LAK on r2SCAN geometries gives a Zn atom (bonded to 4 O; 3.78 Å from the defect) at an O vacancy (charge 0; the missing O was bonded to 3 In and 1 Ga; nearest metals In at 2.0 Å, Ga at 2.0 Å, In at 2.2 Å, In at 2.5 Å and Zn at 3.5 Å) in a-InGaZnO4 (low density, 4.75 g/cc) (remark: such values missed their lab check; a learned potential made the glass) a quadrupole coupling C_Q of ⁶⁷Zn of 30.8 MHz.

r2SCAN predicts that a Zn atom (bonded to 4 O and 1 H; to 5 O without the defect; 1.79 Å from the defect) at an O vacancy holding one H (charge +1; as H on metal; the missing O was bonded to 4 Zn; nearest metals Zn at 1.9 Å, Zn at 2.1 Å, Zn at 2.4 Å, Zn at 2.8 Å and Zn at 2.9 Å) in a-In–Ga–Zn–O with cation ratio In:Ga:Zn = 1:1:4 (remark: such values missed their lab check; a learned potential made the glass) has a quadrupole coupling C_Q of ⁶⁷Zn of -9.1 MHz and a field-gradient asymmetry η of 0.52.

HSE06 on r2SCAN geometries gives a Zn atom (bonded to 4 O; 3.73 Å from the defect) at an O vacancy (charge +2; the missing O was bonded to 1 In and 3 Zn; nearest metals In at 2.1 Å, Zn at 2.3 Å, Zn at 2.7 Å, Zn at 3.1 Å and Zn at 3.2 Å) in amorphous In-Zn oxide (In:Zn = 1:3) (remark: such values missed their lab check; a learned potential made the glass) a quadrupole coupling C_Q of ⁶⁷Zn of 26.3 MHz.